DFT results

When an O atom (bonded to 2 Ga and 1 Zn; 3.91 Å from the defect) at an O vacancy (charge +2; the missing O was bonded to 2 Ga and 1 Zn; nearest metals Ga at 2.1 Å, Ga at 2.7 Å, Zn at 2.7 Å, Ga at 3.4 Å and Zn at 3.9 Å) in amorphous InGaZnO4 (cooled at 270 K/ps) is calculated with HSE06 on r2SCAN geometries (remark: such values missed their lab check; a learned potential made the glass), the quadrupole coupling C_Q of ¹⁷O is 5.43 MHz.